Computed values

crystal  space group  case  theory  remark  surface formation energy [J/m^2]
KB3SeO7  No. 14  (120) surface  r²SCAN  may be polar  0.44
BSCl  Pnma  (310) surface  r2SCAN+rVV10  -  0.21